{"compound": "GeH₃Cl system under study", "method": "VASP (PBE-TS)", "molar volume Vm [cm³/mol]": 48.0, "density [g/cm³]": 2.32}